First-principles data

Task: estimate the DD-PBE0 result for one Cl atom replacing one O atom in a-InGaZnO4 cooled at a rate of 3 K ps⁻¹ (O site, original bond lengths Zn–O 2.02 Å, In–O 2.07 Å, Zn–O 2.10 Å, In–O 2.12 Å) (remark: a learned potential made the glass; not checked against measurements; one site in one model; includes a lasting rearrangement of the glass).
Answer: reaction energy of filling the O vacancy (negative if favourable) (from ½Cl2, charge 0 when empty and +1 when filled, Fermi level at the conduction band minimum) -1.04 eV and reaction energy of filling the O vacancy (negative if favourable) (from ½Cl2, charge +2 when empty and +1 when filled, Fermi level at the conduction band minimum) -2.26 eV